Formula; Symmetry; System; Theory; Remark; Result
YMn2B2 (yttrium manganese boride); I4/mmm; (100) face, 6.9 Å slab; rVV10; doubtful: it includes the strain energy of another functional's geometry; surface energy per unit area 2.5 J m⁻²
Al2BP2As (100) surface; I-4m2; 5.5 Å slab; r2SCAN+D4+SOC; doubtful; vacuum work function 5.3 eV
Rh5Si3 (rhodium silicide); Pbam; (010) face, 10.1 Å slab; PBEsol; -; surface energy per unit area 2.3 J m⁻²
La2Os4Ga3CuC2; I4mm; -; HSE06; -; computed Eg 0.0 eV
Mg3Ag2Ga9; C2/m; (100) surface, 12.0 Å film; WC; -; vacuum work function 3.8 eV
WMoS2Te2; Pm; neutral sulfur on the tellurium site (S_Te) (site 4 of 4), supercell size: 24 atoms; HSE06; -; "computed largest energy gap near the Fermi level 1.021 eV; computed HOMO-LUMO energy gap ΔEHL 1.021 eV"
Pd3Au2Al; C2/m; neutral Al vacancy, 36-atom cell; BLYP; -; density of electronic states g(E) within roughly 0.4 eV on either side of the Fermi level 0.298 states/eV per atom
ZrReSe4 (zirconium rhenium selenide); -; two-dimensional crystal; HSEsol; -; vacuum work function 5.6 eV
Cs2TlAs (cesium thallium arsenide); P21/m; (010) face, 9.9 Å slab; HSE06; -; computed Eg 1.0 eV
ZrCuSiP; P4/nmm; substitutional iron on the copper site (Fe_Cu), substituted fraction x = 1/8; PBEsol; -; "spin polarization near EF -26.38 %; net spin magnetic moment per cell 1.52 μ_B; largest atomic spin magnetic moment 1.468 μ_B"
intermetallic Pd3AgZn (001) surface; C2/m; 21.1 Å slab; r2SCAN+SOC; -; vacuum work function 4.4 eV
orthorhombic perovskite strontium zirconate; Pnma; substitutional phosphorus on the oxygen site (P_O) (site 2 of 2), dopant: P, 4.17%; optB88-vdW; -; "net spin magnetic moment per cell 1 μ_B; largest atomic spin magnetic moment 0.663 μ_B"
D019 Ti3Sn; P63/mmc; substitutional manganese on the tin site (Mn_Sn), dopant: Mn, 25%; HISS; doubtful: the cells may be in different spin or electronic states, so their differences needn't come from the stated change; density of electronic states g(E) within roughly 0.4 eV on either side of the Fermi level 0.381 states/eV per atom
intermetallic TiFe2Al5; I4/mmm; substitutional cadmium on the aluminum site (Cd_Al) (13-fold site), substituted fraction x = 1/20; WC; -; "density of electronic states g(E) within roughly 0.4 eV on either side of the Fermi level 0.697 states/eV per atom; spin polarization near EF -54.82 %; net spin magnetic moment per cell 15.91 μ_B; largest atomic spin magnetic moment 2.165 μ_B"
intermetallic TiBi; P213; -; WC; -; computed Eg 0.0 eV
Zr2TaNbNi4Ge8; I4mm; -; HSE06; doubtful: it includes the strain energy of another functional's geometry; E_f -0.5 eV atom⁻¹